A15 Nb3Te; r2SCAN; bulk modulus: 177 GPa